DFT results

r2SCAN+rVV10 gives the ligand transfer F* + SiHCl(CH3)2 → Cl* + SiHF(CH3)2, which hands Cl to the added Zn atom (originally bonded to 5 F) on ZnF2(110) with one added ZnF2 unit (A = 1.65 nm² per surface cell) a r(Cl-Zn) at the TS, bond formed of 2.21 Å, a r(Si-F) at the TS, bond formed of 1.87 Å, a r(Si-Cl) at the TS, bond broken of 2.52 Å, a F–Zn distance at the saddle point, shorter of two bonds broken by the reaction of 2.03 Å, a F–Zn distance at the saddle point, longer of two bonds broken by the reaction of 2.22 Å and a lower bound on the imaginary frequency of the first-order saddle point of 141 1/cm.